Simulation summary

EAM (force field) predicts that tetragonal Fe$_3$CoPdNi (P4mm) (remark: doubtful: it relaxed to a cell whose proportions differ from the given one's by over 8%) has a polycrystalline shear modulus in the Voigt-Reuss-Hill approximation of 54.42 GPa, a VRH Young's modulus of 147.0 GPa, a second-order elastic constant C$_{11}$ of 195.0 GPa, a second-order elastic constant C$_{12}$ of 153.9 GPa, a second-order elastic constant C$_{13}$ of 150.9 GPa and a second-order elastic constant C$_{33}$ of 176.8 GPa.